DFT results

When monoclinic Cs4BiSbO5 (Cm) is calculated with HSE06 (remark: doubtful), the harmonic mean of the directional hole effective masses is 2.695 m0.
When tetragonal Ba4SiGe3N8 (P-4) is calculated with PBEsol+D3(BJ), the harmonic mean of the directional hole effective masses is 1.382 m0.